Calculated properties

Formula, Symmetry, Method, Total magnetic moment per atom [μB/atom]
RuS2, Pnnm, r2SCAN, 0.0
CuF24Ni8, Pmmm, r2SCAN, 0.3
Ba2CuN4Re, P2_1/m, r2SCAN, 0.0
Mg2O12Si5, Ima2, r2SCAN, 0.0
CoIrSb6, Pccm, r2SCAN, 0.0
K2LaMoO5, Pnma, r2SCAN, 0.0
AgZn2AlO4, I-42m, HSE06, 0.0
Br2OTe, Imm2, HSE06+D3, 0.0